DFT results

B2S3 [Imm2] by DD-RSH-CAM -> theoretical band gap 1.99 eV [measured: B2S3 (phase not stated): band gap 3.7 eV]
orthorhombic UBiBaKO₇ [Imma, orthorhombic], temperature: 900, bands: hse06, carriers: electrons, doping: 19 by phonons at Γ and the response to a field (r2SCAN) -> static permittivity, as AMSET was given it 15.3, polar phonon's effective energy 44 meV
rhombohedral VAl₂S₄ [R3̄m, rhombohedral] by r2SCAN+rVV10 -> net moment 0.00 μB per atom
Rh5Ga5Sb [P3m1], (0001) surface by r2SCAN+rVV10 -> surface energy 0.93 J/m²
MgMnV(BO3)2 [P2/m] by r2SCAN -> largest atomic moment 4.17 μB, magnetisation 0.00 T, lead of parallel spins over the best other order -67.2 meV per magnetic atom
monoclinic Bi₂S₅ [C2, monoclinic] by r2SCAN+D4 -> energy of formation -0.29 eV per atom
NaScTi2O6 [P21/m] by r2SCAN -> electronic permittivity by r2SCAN 3.78
hexagonal AlNb₃Mg₂B₁₂ [P6/mmm, hexagonal], spin-orbit: if heavy by r2SCAN -> logarithmic mean energy of the phonons that couple 41.7 meV, London penetration depth without defects in r2SCAN, with any correction for spin-orbit coupling 51 nm, coherence length without defects in r2SCAN, with any correction for spin-orbit coupling 308 nm, spread of the superconducting gap over the Fermi surface in r2SCAN, with any correction for spin-orbit coupling 39 %, product of λ and the phonons' mean square energy in r2SCAN, with any correction for spin-orbit coupling 1378 meV²